DFT results

Formula, Symmetry, System, Method, Remark, Result
GeSn3Si2N8, Pm, -, PET-OMAD-S (machine-learned potential), doubtful: the cell and its end members may not have kept one structure, ΔH_mix relative to GeSi5N8 (Pm) and GeSn5N8 (Pm) 65.65 meV atom⁻¹
triclinic CdHg5Te6 (cadmium mercury telluride), "P1, triclinic", "mercury-site silver (site 2 of 5), 1 in 10", GGA-PBEsol, -, energy of substitution 0.48 eV